With RPA@r2SCAN, we obtain for tetragonal VPd2Au (space group No. 123) a heat of formation of -0.23 eV/atom.